Simulation summary

Calculations on Ga on Ge's site in ZnGa2GeN4 in I-42m (in equilibrium with the phases into which the crystal would decompose) with r2SCAN with HSE06 band edges (remark: further charges may be stable) yield a defect formation enthalpy with the Fermi energy at midgap of 1.26 eV.
Calculations on the (1 0 0) surface of KCdCl3 in Pnma (Cl termination above K, from the bulk band edges) with r2SCAN+rVV10 yield an EA of 3.3 eV.
With DFT (r2SCAN), we obtain for a magnesium-on-zinc substitution next to a zinc interstitial in wurtzite ZnO (remark: Mg_Zn–Zn_i(+2) has rearranged away from the named sites) a pair binding energy (energy cost of separating the pair) for (Mg_{Zn}–Zn_{i})^+2 formed from Mg_{Zn}^0 + Zn_{i}^+2 of 0.10 eV.
With r2SCAN+rVV10, we obtain for the (0 2 1) surface of SrAl2SiS6 in C2/c (Al termination above AlS4) an energy of filled surface states above the top of the valence band of 0.42 eV and a tensile surface stress τ averaged over in-plane directions of 0.4 N/m.
Calculations on the (1 1 2) surface of GaVO4 in I-4 (O termination above GaV, from the bulk band edges) with DFT (r2SCAN) yield an ionization potential of 9.1 eV.
With DFT (r2SCAN), we obtain for the (1 0 0) surface of Sr6Y2Al4O15 in C2 (O termination above O and Al and, on the other side, O termination above O and SrYO) an averaged surface energy E_surf of 1.19 J/m2, an energy of filled surface states above the top of the valence band of 0.95 eV, an E_CBM − ESS (lowest unoccupied surface state) of 0.46 eV and an average isotropic surface stress (positive = tensile) of 1.1 N/m.
With r2SCAN+rVV10, we obtain for a dilute solid solution of aluminum in anti-CdCl2-type Y2C (remark: it replaces Y; with a chemical potential of -0.33 eV for the replaced atom) a solution enthalpy referenced to the pure solute element of 0.45 eV.
With DFT (r2SCAN), we obtain for the (110) surface of Ni in Fm-3m (ending in Ni over Ni) a surface formation energy of 2.5 J/m2. Experiment gives Ni (Fm-3m) a mean surface energy of 2.28 J/m² (solid-vapor surface).
Calculations on Al and V on each other's sites in D022 VAl3 in I4/mmm (charge: 0) with DFT (r2SCAN) yield a defect formation energy E_form of a closely spaced antisite pair of 3.04 eV.
Calculations on the (1 1 0) surface of CdSiP2 in I-42d (P termination above CdSi) with DFT (r2SCAN) yield an E_CBM − ESS (lowest unoccupied surface state) of 0.34 eV and a tensile surface stress τ averaged over in-plane directions of 0.9 N/m.
With DFT (r2SCAN), we obtain for a random alloy of Ga1.75Y0.25O3 in C2/m a volume per atom of 11 Å³ per atom.
With DFT (r2SCAN), we obtain for a dilute solid solution of aluminum in orthorhombic RuB2 (remark: it replaces Ru; with a chemical potential of -0.94 eV for the replaced atom) a solution enthalpy referenced to the pure solute element of 0.62 eV.
With DFT (r2SCAN), we obtain for the (011) surface of NaYTiO4 in Pbcm (ending in 2 O over Na2Y2Ti2O4, from the bulk band edges) an EA of 2.3 eV.
With hybrid DFT (HSE06), we obtain for the (1 0 1) surface of Ba2TaO5 in Pnma (2 O termination above Ba, from the bulk band edges) an ionization potential of 6.2 eV.
With DFT (r2SCAN), we obtain for the (1 1 3) surface of CuMg9O10 in C2/m (CuMg9O10 termination above CuMg9O10) a surface formation energy of 1.0 J/m2.
With hybrid DFT (HSE06), we obtain for the (0 1 0) surface of Ag2GeS3 in Cmc2_1 (Ag2S termination above Ge, from the bulk band edges) an EA of 4.6 eV.